Computed values

Task: estimate the MS2 result for the (110) surface of chalcopyrite AlCuTe2 (10.8-Å-thick slab) (remark: doubtful: it includes the strain energy of another functional's geometry).
Answer: surface energy γ 0.42 J/m²

Q: What does LDA give for the (10-10) surface of AgPd2AuSn2 (P-3m1) (4.0 Å film) (remark: doubtful: it includes the strain energy of another functional's geometry)?
A: The surface energy γ is 1.23 J/m².